Simulation summary

| formula | space group | system | functional | remark | result | lab value |
|---|---|---|---|---|---|---|
| Lu2CAt2 | P-3m1 | sheet, 2 layers | HSE06+D3 | - | computed Eg 0.72 eV | - |
| Ni5 Pt3 Sn8 | No. 12 | - | HSE06 hybrid DFT | doubtful: it includes the strain energy of another functional's geometry | formation energy -0.45 eV/atom | - |
| C2 N2 Ti3 V1 | No. 8 | - | r2SCAN meta-GGA | - | mean atomic volume 9.5 A^3/atom | - |
| Ag1 Sc1 Te2 | No. 113 | - | HSE06 hybrid DFT | - | mean atomic volume 26.8 A^3/atom | - |
| (010) Ag3 In1 Sn2 surface | No. 63 | 12.8 Å film | GGA-PBEsol | - | surface energy per unit area 0.88 J m⁻² | - |
| K3F2Br | Immm | (100) surface, 12.8 Å film | GGA-PBEsol | - | ionization energy 5.06 eV | - |
| Mo11 Ti1 | No. 12 | hafnium atom occupying a molybdenum lattice site (site 4 of 5), 1 in 33 | GGA-PBEsol | - | ΔE_sub 0.09 eV | - |
| Mg1 P2 Pb1 | No. 122 | - | HSE06 hybrid DFT | - | formation energy -0.16 eV/atom | - |
| (110) Ir1 Mg1 Zn1 surface | No. 107 | 17.8 Å film | r²SCAN+SOC | - | computed Eg 0.00 eV | - |
| Ga5 In3 Sb8 | No. 115 | neutral indium-site vacancy (site 2 of 2), 32-atom cell, from the pure elements | GGA-PBEsol | doubtful | defect formation enthalpy ΔHf 1.44 eV | - |
| CsGaCl3 | P-1 | - | GGA-PBEsol | without LO-TO splitting | maximum zone-center phonon frequency (no LO-TO splitting) 364 cm-1 | - |
| Ge1 Pt4 Si3 Y2 | No. 115 | neutral yttrium-on-platinum antisite (site 1 of 3), 30-atom cell, from the pure elements | GGA-PBEsol | - | defect formation enthalpy ΔHf 1.77 eV | - |
| (110) O1 S2 Sb2 surface | No. 36 | 14.8 Å film | GGA-PBEsol | - | mean nearest-neighbour distance 2.200 Å; z_max − z_min of the slab's atomic positions 15.98 Å; shortest nearest-neighbor distance 1.953 Å | - |
| Co3 Fe1 | No. 139 | neutral oxygen interstitial defect, 32-atom cell, Co-rich | BEEF-vdW | doubtful: it includes the strain energy of another functional's geometry | defect formation enthalpy ΔHf 0.49 eV | - |
| Al7 B1 Sb8 | No. 44 | - | HSE06 hybrid DFT | - | computed Eg 0.80 eV | - |
| (10-10) Mn1 Sn2 Y6 surface | No. 189 | 14.0 Å film | HISS | doubtful: it includes the strain energy of another functional's geometry | surface energy per unit area 1.09 J m⁻² | - |
| Fe1 Ga4 Sr1 | No. 51 | germanium atom occupying a gallium lattice site (4-fold site), 1 in 16 | HSE06 hybrid DFT | doubtful: it includes the strain energy of another functional's geometry | ΔE_sub 0.20 eV | - |
| Al1 Ga1 S2 Se1 | No. 8 | neutral sulfur-site vacancy (2-fold site), 30-atom cell | GGA-PBEsol | - | computed largest spacing between adjacent energy levels near the Fermi level 1.730 eV; computed energy of the lowest unoccupied state relative to the highest occupied state 1.730 eV | - |
| Ge2 La1 Pd4 | No. 136 | tin atom occupying a germanium lattice site, 1 in 8 | PET-OMat-S (machine-learned potential) | - | ΔE_sub 0.35 eV | - |
| (101) W5Si3-type V5Si3 surface | - | 8.4 Å film | HSE06 hybrid DFT | - | computed Eg 0.00 eV | bulk V5Si3 (I4/mcm): band gap 0 eV (metallic, no gap) |
| Au2 Mg3 Zn4 | No. 12 | mercury atom occupying a zinc lattice site (next to 2 Au, 6 Mg and 2 Zn), 1 in 16 | DFT-LDA | doubtful: it includes the strain energy of another functional's geometry | ΔE_sub -0.49 eV | - |
| (11-20) Ba1 Ge2 Mg2 Zn2 surface | No. 166 | 6.7 Å film | vdW-DF-cx | - | work function Φ 2.97 eV | - |
| Pd2Cu7 | P-31m | (11-20) surface, 9.0 Å film | r2SCAN meta-GGA | - | work function Φ 4.66 eV | - |
| As1 Fr1 Na2 S4 | No. 121 | tellurium atom occupying a sulfur lattice site, 1 in 16 | HSE06 hybrid DFT | - | lattice constant a 7.297 Å; c lattice constant 9.045 Å; average distance from the dopant site to its nearest neighbor 2.531 Å; relative variation of the volume per atom 2.061 % | - |
| Hf3 S10 Ta1 Zr1 | No. 156 | neutral sulfur-site vacancy (site 5 of 10), 45-atom cell, from the pure elements | HSE06+D3(BJ) | doubtful: it includes the strain energy of another functional's geometry | defect formation enthalpy ΔHf 4.37 eV | - |
| Ag3 Cd2 Cu1 I8 | No. 5 | - | PET-OMat-S (machine-learned potential) | - | polycrystalline transverse sound velocity 1.064 km/s; Debye temperature from elastic wave velocities 104.4 K | - |
| B4 Hg1 O7 | No. 31 | neutral oxygen-site vacancy (site 1 of 4), 48-atom cell | GGA-PBEsol | doubtful | net μ_spin per cell 0.245 μB; maximum local spin moment 0.107 μB | - |
| As1 Cd1 Ga1 S1 | No. 160 | bromine atom occupying a sulfur lattice site, 1 in 13 | r2SCAN meta-GGA | - | computed largest spacing between adjacent energy levels near the Fermi level 0.908 eV; computed energy of the lowest unoccupied state relative to the highest occupied state 0.000 eV | - |
| BaSb2Al2O7 | R32 | - | DFT-LDA | doubtful: it includes the strain energy of another functional's geometry | formation energy -2.67 eV/atom | - |
| RaCrS2 | P4/nmm | (100) surface, 9.2 Å film | GGA-PBEsol | - | magnetic moment per atom 1.00 μ_B/atom | - |
| As3 Fe2 Ti4 | - | (010)-oriented film, about 11 Å thick ({10-10} on the underlying hexagonal axes) | optPBE-vdW | - | computed Eg 0.00 eV | - |
| Au1 Cu2 Mg1 | No. 139 | - | GGA-PBEsol | - | elastic constant C33 153.5 GPa; elastic constant C44 73.90 GPa; Hill-averaged Poisson ratio 0.335 | - |